DFT results

Formula  Symmetry  Case  Functional  Remark  Total spin moment m_s of the cell [μB]  Largest on-site spin moment [μB]
MgInBr3  Pnma  Te substituting for Br (1-fold site), 8.33% Te  DFT (LDA)  doubtful  0.400  0.128
Ca6VO8  Fm-3m, no. 225  Na-on-Ca substitution, 1 in 12  hybrid DFT (HSE06)  -  1  0.479
CrPd5Te  P4/mmm, no. 123  neutral Te monovacancy, 28-atom cell  hybrid DFT (HSE06)  not the ground state  15.28  3.637
Cu2PtC6N8H6  P-3m1, no. 164  Zn-on-Cu substitution, 1 in 6  r2SCAN+D3(BJ)  -  1  0.133